Calculated properties

tetragonal Pd12AuIn3 (space group P4/mmm, No. 123) by r²SCAN -> lattice constant a 4.007 Å, lattice constant c 15.79 Å
trigonal In3Cu2Co2Sb3 (space group P3m1, No. 156), (11-20) surface plane, 4.1 Å thin film by r²SCAN (remark: doubtful: it includes the strain energy of another functional's geometry) -> surface energy 0.73 J/m2
tetragonal Y2Co2Zn (space group P4/mbm, No. 127), neutral antisite cobalt on the yttrium sublattice (Co_Y), 30-atom supercell by GGA-PBEsol -> density of states within about 0.4 eV of the Fermi level 1.025 states/eV per atom, spin polarisation near the Fermi level -25.99 %, net spin moment of the cell 7.848 μB, largest spin moment on one atom 1.818 μB
Ni3In (space group P63/mmc), Pt substituting for Ni, 1 in 18 by GGA-PBEsol (remark: doubtful) -> net spin moment of the cell 2.915 μB
rhombohedral Sc4PtNi3 (space group R-3m, No. 166), (11-20) surface plane, 8.9 Å thin film by HSE -> work function 3.53 eV
Ag (space group Fm-3m), (311) surface, 12.2 Å film by mBEEF (remark: doubtful: it includes the strain energy of another functional's geometry) -> surface energy 0.77 J/m2 [measured: Ag (Fm-3m): mean surface energy = 1.13 J/m² (solid-vapor interface)]
orthorhombic Ag3TaSe2Te2 (space group Cmm2, No. 35), neutral antisite selenium on the silver sublattice (Se_Ag) (site 1 of 2), 32-atom supercell by GGA-PBEsol -> net spin moment of the cell 0.974 μB, largest spin moment on one atom 0.156 μB
monoclinic CrW7B8 (space group C2, No. 5) by SevenNet-0 (machine-learned potential) -> formation energy -0.48 eV/atom
trigonal Ta10Ge7 (space group P-31m, No. 162), substitutional zinc on the germanium site (Zn_Ge) (6-fold site), site fraction 1/14 by GGA-PBEsol -> substitution energy 0.84 eV
orthorhombic TiMo3Se6Te2 (space group Imm2, No. 44), substitutional phosphorus on the selenium site (P_Se) (next to 3 Mo), site fraction 1/12 by r²SCAN+D3(BJ) -> density of states within about 0.4 eV of the Fermi level 0.450 states/eV per atom
tetragonal MgLa2Al (space group P4/mmm, No. 123), substitutional silicon on the aluminum site (Si_Al), site fraction 1/8 by r²SCAN -> substitution energy -0.36 eV
Cu2CdSiSe4 (space group Pmn21), Sn substituting for Si, 1 in 4 by r²SCAN+SOC (remark: doubtful: it includes the strain energy of another functional's geometry) -> substitution energy 0.37 eV